MACE-MPA-0 (machine-learned potential) run on La2Au4AgSn (space group R-3m) finished: shear modulus (Hill average) = 10.88 GPa, Young's modulus (Hill average) = 31.02 GPa, elastic constant C11 = 85.01 GPa, elastic constant C12 = 61.72 GPa, elastic constant C13 = 59.54 GPa, elastic constant C33 = 90.86 GPa
MACE-MPA-0+D3(BJ) (machine-learned potential) run on Ge3 N8 Si2 Sn1 (space group Pm, no. 6) finished: shear modulus (Hill average) = 65.01 GPa, Young's modulus (Hill average) = 173.2 GPa
PET-OMat-S+D3(BJ) (machine-learned potential) run on In1 S1 (space group C2/m, no. 12) finished: shear modulus (Hill average) = 16.35 GPa, Young's modulus (Hill average) = 42.79 GPa, Poisson's ratio (Hill average) = 0.308
GFN1-xTB (tight binding) run on Al5 As1 P4 (space group I-4m2, no. 119) finished: shear modulus (Hill average) = 36.15 GPa, Young's modulus (Hill average) = 92.36 GPa, elastic constant C11 = 125.2 GPa, elastic constant C12 = 28.80 GPa, elastic constant C13 = 53.37 GPa, elastic constant C33 = 100.7 GPa
PET-MAD-S 1.6 (machine-learned potential) run on As4 Ga1 In7 P4 (space group Pmm2, no. 25) finished: shear modulus (Hill average) = 29.44 GPa, Young's modulus (Hill average) = 76.08 GPa
PET-OMat-S (machine-learned potential) run on B2 VRu (space group Pm-3m) finished: shear modulus (Hill average) = 68.56 GPa, Young's modulus (Hill average) = 186.8 GPa, elastic constant C11 = 285.0 GPa, elastic constant C12 = 197.5 GPa, elastic constant C44 = 92.66 GPa, Poisson's ratio (Hill average) = 0.363
PET-MAD-S 1.6 (machine-learned potential) run on TiWCN (space group Cm) finished: shear modulus (Hill average) = 128.2 GPa, Young's modulus (Hill average) = 330.0 GPa, Poisson's ratio (Hill average) = 0.287, longitudinal speed of sound in a polycrystal = 6.375 km/s, transverse speed of sound in a polycrystal = 3.483 km/s, elastic Debye temperature = 534.6 K
PET-OMat-S (machine-learned potential) run on C2 Nb1 Si1 (space group P63mc, no. 186) finished: shear modulus (Hill average) = 80.07 GPa, Young's modulus (Hill average) = 209.8 GPa, elastic constant C11 = 321.0 GPa, elastic constant C12 = 112.8 GPa, elastic constant C13 = 109.6 GPa, elastic constant C33 = 355.1 GPa